{"formula": "Ge1 Pd4 Pt2 Si2", "sg": "P1", "case": "neutral Pd on the Pt site (3-fold site), 27-site supercell", "xc": "LDA", "density of states within about 0.4 eV of the Fermi energy [states/eV per atom]": 0.227}
{"formula": "Zr4IrGa", "sg": "I422", "case": "neutral Ga vacancy, 24-atom cell, from the pure elements", "xc": "HSE06", "remark": "doubtful: it includes the strain energy of another functional's geometry", "ΔE_f [eV]": 2.73}
{"formula": "CuTiGe", "sg": "I4/mmm", "case": "Al substituting for Ge, 1 in 18", "xc": "r2SCAN", "ΔE_sub [eV]": 0.83}
{"formula": "Ir3 Sn7", "sg": "Im-3m", "xc": "PBEsol", "density of states within about 0.4 eV of the Fermi energy [states/eV per atom]": 0.289}